formula	space group	case	method	V–O distance (5th to 6th nearest O atoms) [angstrom]	V–O stretching force constant for the 5th to 6th nearest O atoms [eV/Å²]
ZnInGaO4	R3m	V on In's site, ordered model, charge +1, 1 unpaired electron	r2SCAN	2.05	1.5